Simulation summary

Formula & Space group & System & Theory & Remark & Result \\
\hline
monoclinic Ta3LaO9 & No. 12 & positive charge carriers (holes) & r2SCAN with spin–orbit coupling & - & S (300 K, doping 1e+18 cm⁻³) 712 uV/K; S (300 K, doping 1e+19 cm⁻³) 514 uV/K; S (300 K, doping 1e+20 cm⁻³) 317 uV/K; S (300 K, doping 1e+21 cm⁻³) 120 uV/K \\
tetragonal WRh2O6 & No. 136 & positive charge carriers (holes) & HSE06 with spin–orbit coupling & - & S (300 K, doping 1e+18 cm⁻³) 711 uV/K; S (300 K, doping 1e+19 cm⁻³) 513 uV/K; S (300 K, doping 1e+20 cm⁻³) 317 uV/K; S (300 K, doping 1e+21 cm⁻³) 141 uV/K \\
orthorhombic Ga2GeO5 & No. 58 & positive charge carriers (holes) & r2SCAN with spin–orbit coupling & The holes are so heavy that they may hop rather than move in bands, which the calculation assumes & S (300 K, doping 1e+18 cm⁻³) 714 uV/K; S (300 K, doping 1e+19 cm⁻³) 516 uV/K; S (300 K, doping 1e+20 cm⁻³) 320 uV/K; S (300 K, doping 1e+21 cm⁻³) 142 uV/K \\
triclinic TaSeO5 & No. 1 & electron transport & r2SCAN with spin–orbit coupling & - & S (300 K, doping 1e+18 cm⁻³) -547 uV/K; S (300 K, doping 1e+19 cm⁻³) -352 uV/K; S (300 K, doping 1e+20 cm⁻³) -178 uV/K; S (300 K, doping 1e+21 cm⁻³) -55 uV/K \\
wurtzite-stannite CZTS & - & electron transport & HSE06 with spin–orbit coupling & - & S (300 K, doping 1e+18 cm⁻³) -280 uV/K; S (300 K, doping 1e+19 cm⁻³) -113 uV/K; S (300 K, doping 1e+20 cm⁻³) -32 uV/K \\
trigonal AlZnAgF6 & No. 163 & electron transport & HSE06 with spin–orbit coupling & - & S (300 K, doping 1e+18 cm⁻³) -413 uV/K; S (300 K, doping 1e+19 cm⁻³) -220 uV/K; S (300 K, doping 1e+20 cm⁻³) -71 uV/K \\
defect chalcopyrite zinc gallium telluride & No. 82 & positive charge carriers (holes) & r2SCAN with spin–orbit coupling & - & S (300 K, doping 1e+18 cm⁻³) 439 uV/K; S (300 K, doping 1e+19 cm⁻³) 257 uV/K; S (300 K, doping 1e+20 cm⁻³) 111 uV/K; S (300 K, doping 1e+21 cm⁻³) 34 uV/K \\
orthorhombic GeSeS & No. 25 & positive charge carriers (holes) & r2SCAN with spin–orbit coupling & The undoped crystal's own electrons and holes change the coefficient by 10 μV/K or more up to 10¹⁸ per cm³ at 300 K, up to 10¹⁹ at 600 K and up to 10²⁰ at 900 K, and the second set's often at heavier doping and lower temperature too. Those values, of which some even have their sign reversed, hang on the gap, and on giving electrons and holes the same relaxation time. r2SCAN usually makes a gap too narrow. HSE06 gives these bands a gap of 0.92 eV & S (300 K, doping 1e+18 cm⁻³) 580 uV/K; S (300 K, doping 1e+19 cm⁻³) 392 uV/K; S (300 K, doping 1e+20 cm⁻³) 196 uV/K; S (300 K, doping 1e+21 cm⁻³) 40 uV/K \\
rhombohedral Bi3O3S & No. 148 & positive charge carriers (holes) & r2SCAN with spin–orbit coupling & The undoped crystal's own electrons and holes change the coefficient by 10 μV/K or more up to 10²¹ per cm³ at 300 K, up to 10²¹ at 600 K and up to 10²¹ at 900 K, and the second set's often at heavier doping and lower temperature too. Those values hang on the overlap, and on giving electrons and holes the same relaxation time. r2SCAN can close a real gap. HSE06 gives these bands no gap & S (300 K, doping 1e+18 cm⁻³) 5 uV/K; S (300 K, doping 1e+19 cm⁻³) 5 uV/K; S (300 K, doping 1e+20 cm⁻³) 7 uV/K; S (300 K, doping 1e+21 cm⁻³) 14 uV/K \\
orthorhombic TiMgN2 & No. 62 & electron transport & r2SCAN with spin–orbit coupling & The undoped crystal's own electrons and holes change the coefficient by 10 μV/K or more up to 10¹⁸ per cm³ at 900 K, and the second set's often at heavier doping and lower temperature too. Those values hang on the gap, and on giving electrons and holes the same relaxation time. r2SCAN usually makes a gap too narrow. HSE06 gives these bands a gap of 1.65 eV & S (300 K, doping 1e+18 cm⁻³) -507 uV/K; S (300 K, doping 1e+19 cm⁻³) -311 uV/K; S (300 K, doping 1e+20 cm⁻³) -131 uV/K; S (300 K, doping 1e+21 cm⁻³) -31 uV/K \\
6H-cadmium iodide & No. 164 & electron transport & HSE06 with spin–orbit coupling & - & S (300 K, doping 1e+18 cm⁻³) -522 uV/K; S (300 K, doping 1e+19 cm⁻³) -324 uV/K; S (300 K, doping 1e+20 cm⁻³) -138 uV/K; S (300 K, doping 1e+21 cm⁻³) -36 uV/K \\
monoclinic AuCuSe4 & No. 11 & positive charge carriers (holes) & HSE06 with spin–orbit coupling & - & S (300 K, doping 1e+18 cm⁻³) 453 uV/K; S (300 K, doping 1e+19 cm⁻³) 258 uV/K; S (300 K, doping 1e+20 cm⁻³) 92 uV/K; S (300 K, doping 1e+21 cm⁻³) 33 uV/K \\
calcium-ferrite-type CaGa2O4 & - & positive charge carriers (holes) & r2SCAN with spin–orbit coupling & - & S (300 K, doping 1e+18 cm⁻³) 762 uV/K; S (300 K, doping 1e+19 cm⁻³) 564 uV/K; S (300 K, doping 1e+20 cm⁻³) 366 uV/K; S (300 K, doping 1e+21 cm⁻³) 171 uV/K \\
tetragonal MoCu2Se4 & No. 121 & electron transport & HSE06 with spin–orbit coupling & - & S (300 K, doping 1e+18 cm⁻³) -616 uV/K; S (300 K, doping 1e+19 cm⁻³) -419 uV/K; S (300 K, doping 1e+20 cm⁻³) -234 uV/K; S (300 K, doping 1e+21 cm⁻³) -89 uV/K \\
Al(IO3)3 & P63 & electrons & r2SCAN with spin–orbit coupling & - & S (300 K, doping 1e+18 cm⁻³) -535 uV/K; S (300 K, doping 1e+19 cm⁻³) -341 uV/K; S (300 K, doping 1e+20 cm⁻³) -179 uV/K; S (300 K, doping 1e+21 cm⁻³) -62 uV/K \\
trigonal Ta6Mg3O11 & No. 164 & electron transport & r2SCAN with spin–orbit coupling & The undoped crystal's own electrons and holes change the coefficient by 10 μV/K or more up to 10¹⁹ per cm³ at 600 K and up to 10²⁰ at 900 K, and the second set's often at heavier doping and lower temperature too. Those values hang on the gap, and on giving electrons and holes the same relaxation time. r2SCAN usually makes a gap too narrow. HSE06 gives these bands a gap of 1.17 eV & S (300 K, doping 1e+18 cm⁻³) -644 uV/K; S (300 K, doping 1e+19 cm⁻³) -447 uV/K; S (300 K, doping 1e+20 cm⁻³) -252 uV/K; S (300 K, doping 1e+21 cm⁻³) -76 uV/K \\